Q: What does transition-state theory on r2SCAN+rVV10 give for the reaction [C2H2N3]* + HfCp(NMe2)3 → NMe2* + [C2H2N3]Hf(C5H5)(NMe2)2 (HfCp(NMe2)3 = (cyclopentadienyl)tris(dimethylamido)hafnium) at a full inhibitor layer of 1,2,4-triazole (bound by triazole + NH2* → C2H2N3* + NH3; 3.4 per nm²), less one molecule per cell, on NH2/NH-terminated amorphous Si3N4 (4.3 NH2/nm², 4.3 NH/nm²) (A = 1.16 nm², P = 10 Pa) (remark: not checked against measurements; a lower path may exist; its edge-sharing tetrahedra may be unusually reactive; one patch of a glass that a learned potential made; the slab has a lower form; with estimated vibrations)?
A: The log10(A / s⁻¹) for the reaction from the adsorbed state at 250 °C is 9.6 and the log10(k/s⁻¹) from the adsorbed state at 250 °C is -12.4.

Task: estimate the transition-state theory on r2SCAN+rVV10 result for the reaction O-H* + Hf(NMe2)4 → O-Hf(NMe2)3* + HNMe2 (Hf(NMe2)4 = tetrakis(dimethylamido)hafnium) at a full inhibitor layer of acetic acid (bound by AcOH + OH* → C2H3O2* + H2O; 5.4 per nm²), less one molecule per cell, on amorphous Al2O3 with 7.2 OH per nm² (1.11 nm² cell, gas at 10 Pa) (remark: not checked against measurements; from a constrained structure, not a true saddle; one patch of a glass that a learned potential made; the reference layer relaxed to a lower form; the slab has a lower form; with estimated vibrations).
Answer: log10(A / s⁻¹) for the reaction from the adsorbed state at 250 °C 13.1 and log10(k/s⁻¹) from the adsorbed state at 250 °C -8.1

Task: estimate the transition-state theory on r2SCAN+rVV10 result for the reaction Ta(NMe2)5 → Ta(NMe2)4* + NMe2* (Ta(NMe2)5 = pentakis(dimethylamido)tantalum) at a full inhibitor layer of butanethiol (bound by BuSH → C4H9S* + ½ H2; 6.1 per nm²), less one molecule per cell, on clean (111) surface of copper (A = 1.48 nm², P = 10 Pa) (remark: not checked against measurements; a surface atom is drawn up, over an unknown barrier; an unconfirmed saddle; with estimated vibrations).
Answer: log10(A / s⁻¹) for the reaction from the adsorbed state at 250 °C 14.1 and log10(k/s⁻¹) from the adsorbed state at 250 °C -16.1

Task: estimate the transition-state theory on r2SCAN+rVV10 result for the reaction O-[C4H12NSi]* + WF6 → O-WF5* + [C4H12NSi]F at a full inhibitor layer of bis(dimethylamino)dimethylsilane (bound by SiMe2(NMe2)2 + H* → SiC4H12N* + C2H7N; 2.1 per nm²) on amorphous SiO2 with 4.1 OH per nm² (1.45 nm² cell, gas at 10 Pa) (remark: not checked against measurements; one patch of a glass that a learned potential made; the slab has a lower form; with estimated vibrations).
Answer: log10(A / s⁻¹) for the reaction from the adsorbed state at 400 °C 10.5 and log10(k/s⁻¹) from the adsorbed state at 400 °C -0.7

Q: What does transition-state theory on r2SCAN+rVV10 give for the reaction SiMe3(NHSiMe3) → Si2C5H16N* + CH3* (SiMe3(NHSiMe3) = hexamethyldisilazane) on bare W(110) (1.13 nm² cell, gas at 10 Pa) (remark: this method missed its lab check on sticking probabilities; with estimated vibrations)?
A: The log10(A / s⁻¹) for the reaction from the adsorbed state at 250 °C is 12.1 and the log10(k/s⁻¹) from the adsorbed state at 250 °C is 8.0.

Task: estimate the transition-state theory on r2SCAN+rVV10 result for the reaction Ru(chd)(CO)3 → RuC9H8O3* (in which its Ru-C bond parts; Ru(chd)(CO)3 = tricarbonyl(1,3-cyclohexadiene)ruthenium) on clean (111) surface of platinum (A = 1.07 nm², P = 10 Pa) (remark: this method missed its lab check on sticking probabilities; its electronic state is in doubt; the adsorbed molecule has a nearly broken bond; the saddle may be that of another motion; with estimated vibrations).
Answer: log10(A / s⁻¹) for the reaction from the adsorbed state at 250 °C 13.0 and log10(k/s⁻¹) from the adsorbed state at 250 °C -10.5

Task: estimate the transition-state theory on r2SCAN+rVV10 result for the reaction PH3 → PH2* + H* on OH-terminated amorphous HfO2 (6.7 OH nm⁻²) (A = 1.19 nm², P = 10 Pa) (remark: this method missed its lab check on sticking probabilities; a lower path may exist; one patch of a glass that a learned potential made; other bonds change too; with estimated vibrations).
Answer: log10(A / s⁻¹) for the reaction from the adsorbed state at 250 °C 11.5 and log10(k/s⁻¹) from the adsorbed state at 250 °C -6.8

Task: estimate the transition-state theory on r2SCAN+rVV10 result for the reaction [C5H7O2]* + MoOF4 → F* + [C5H7O2]MoOF3* at a full inhibitor layer of acetylacetone (enol) (bound by Hacac → C5H7O2* + ½ H2; 3.3 per nm²) on bare Mo(110) (1.54 nm² cell, gas at 10 Pa) (remark: not checked against measurements; each molecule is taken to wait as the bound ion; from a constrained structure, not a true saddle; the adsorbed precursor is ionized, so this holds only at about one per cell; with estimated vibrations).
Answer: log10(A / s⁻¹) for the reaction from the adsorbed state at 400 °C 12.0 and log10(k/s⁻¹) from the adsorbed state at 400 °C 6.0